First-principles data

Sr$_5$Co$_2$N$_4$ [#130], (100)-oriented surface, terminated by half a layer of Sr over SrN
functional: r²SCAN
vertical relaxation of surface strontium (negative towards the centre of the slab): -0.29 angstrom

LiMg$_4$Ru$_2$H$_{13}$ [#194], (10-10)-oriented surface, terminated by half a layer of Mg$_4$H$_6$ over 4 H
functional: r²SCAN
vertical relaxation of surface magnesium (negative towards the centre of the slab): -0.32 angstrom

Sr$_3$MnN$_3$ [#176], (0001)-oriented surface, terminated by Sr$_3$MnN$_3$ over Sr$_3$MnN$_3$
functional: r²SCAN
vertical relaxation of surface strontium (negative towards the centre of the slab): -0.03 angstrom
vertical relaxation of surface manganese (negative towards the centre of the slab): -0.12 angstrom
vertical relaxation of surface nitrogen (negative towards the centre of the slab): -0.09 angstrom

niobium dioxide [#14], (001)-oriented surface, terminated by O over O and Nb
functional: r²SCAN
vertical relaxation of surface oxygen (negative towards the centre of the slab): -0.21 angstrom